At the mBEEF level, monoclinic Ag2HgSiSe3Te(010) surface (Cm, monoclinic) (slab thickness = 4.2 Å) shows an electron affinity (EA) of 3.9 eV. According to LDA, orthorhombic In5PAs3Sb(100) surface (Imm2, orthorhombic) (slab thickness = 8.7 Å) has an electron affinity (EA) of 4.3 eV. At the r2SCAN level, orthorhombic Y2BiSbO8(010) surface (Cmmm, orthorhombic) (slab thickness = 7.2 Å) shows an electron affinity (EA) of 6.3 eV. At the PBEsol level, the (010) surface of MgSn5Te6 (C2/m) (13.2 Å film) shows an electron affinity (EA) of 4.1 eV. At the optB88-vdW level, a two-dimensional crystal of monoclinic Hf2S3Se (Pm, monoclinic) (2 ML) (remark: doubtful) shows an electron affinity (EA) of 5.3 eV. According to WC, a slab model of the (010) surface of strontium tungstate (≈12-Å-thick layer, indices in the ordered crystal's lattice basis) has an electron affinity (EA) of 2.9 eV. At the HISS level, orthorhombic Rb2PdF3Br(110) surface (Amm2, orthorhombic) (slab thickness = 7.2 Å) (remark: doubtful: the cells may differ in a second way, such as a distortion that only some of them made, so their differences needn't come from the stated change) shows an electron affinity (EA) of 2.2 eV. According to mBEEF, a sheet of CdI2 has an electron affinity (EA) of 3.9 eV. According to PBEsol, a slab model of the (001) surface of Sr2SbBr (~10 Å thick ({100} of the parent cubic lattice), outermost Sb replaced by P) has an electron affinity (EA) of 2.4 eV. At the HSE06 level, the (11-20) surface of MgSnO3 (R3c) (10.5 Å film) shows an electron affinity (EA) of 5.0 eV. According to N12-SX, tetragonal K4AgCl5(100) surface (I4, tetragonal) (slab thickness = 14.3 Å) has an electron affinity (EA) of 1.6 eV. According to WC, tetragonal BeCu2I4(101) surface (I-42m, tetragonal) (slab thickness = 21.0 Å) has an electron affinity (EA) of 3.0 eV. According to EV93, tetragonal CdHgTe2(110) surface (I-42d, tetragonal) (slab thickness = 6.9 Å) has an electron affinity (EA) of 3.5 eV. According to rev-vdW-DF2, a sheet of AsSeCl (P21/m) (2 layers) has an electron affinity (EA) of 5.0 eV. At the PBEsol level, orthorhombic BaCaSn(001) surface (Pnma, orthorhombic) (slab thickness = 9.6 Å) shows an electron affinity (EA) of 2.1 eV. According to HISS+SOC, tetragonal CsBr2(110) surface (I4/mmm, tetragonal) (slab thickness = 10.3 Å) has an electron affinity (EA) of 3.0 eV. According to HSE12s, the (001) surface of Li2O (Pnma) (11.7 Å film) has an electron affinity (EA) of 0.9 eV. According to HISS, orthorhombic Ag2TeS2Se(010) surface (Cmc21, orthorhombic) (slab thickness = 12.6 Å) has an electron affinity (EA) of 4.1 eV. According to HISS, orthorhombic CdZnO2(100) surface (Pna21, orthorhombic) (slab thickness = 14.7 Å) has an electron affinity (EA) of 4.3 eV. According to HISS, a two-dimensional crystal of rhombohedral GeSbTe3 (R-3, rhombohedral) (2 ML) has an electron affinity (EA) of 4.1 eV. According to HSE06, a neutral selenium antisite on the sulfur site in a sheet of Pb3CdSSe3 (calculated in a cell of 32 atoms) (remark: doubtful) has an electron affinity (EA) of 3.2 eV. According to revTPSS, the (11-20) surface of SrAg2SeTe (P3m1) (9.0 Å film) has an electron affinity (EA) of 3.3 eV. At the PBEsol level, monoclinic MoGe2O6(001) surface (C2/c, monoclinic) (slab thickness = 5.3 Å) shows an electron affinity (EA) of 4.6 eV. At the HISS+SOC level, double perovskite calcium magnesium tungstate(010) surface (slab thickness = 11.1 Å) shows an electron affinity (EA) of 2.8 eV. At the HSE06 level, rhombohedral Mg2Cd3S3Se2(11-20) surface (R3m, rhombohedral) (slab thickness = 4.1 Å) shows an electron affinity (EA) of 3.3 eV. According to vdW-DF-cx, a two-dimensional crystal of orthorhombic BiSbTe3 (Pmn21, orthorhombic) (2 ML) has an electron affinity (EA) of 4.3 eV. According to LDA, a sheet of Sb2STe2 (Pm) (1 layer) (remark: doubtful) has an electron affinity (EA) of 4.8 eV. According to r2SCAN, the (100) surface of YWN3 (Ama2) (5.6 Å film) has an electron affinity (EA) of 2.5 eV. At the PBEsol level, orthorhombic ScGa2N3(110) surface (Cmc21, orthorhombic) (slab thickness = 9.7 Å) shows an electron affinity (EA) of 2.7 eV. According to r2SCAN, orthorhombic Ag2GeSSe2(100) surface (Cmc21, orthorhombic) (slab thickness = 6.1 Å) has an electron affinity (EA) of 4.2 eV. According to HSE06, monoclinic BaAg2SiS2Te2(100) surface (C2, monoclinic) (slab thickness = 10.7 Å) has an electron affinity (EA) of 3.4 eV. According to rev-vdW-DF2, a two-dimensional crystal of rhombohedral BiSbSe2Te (R3m, rhombohedral) (layer number N = 1) has an electron affinity (EA) of 5.0 eV.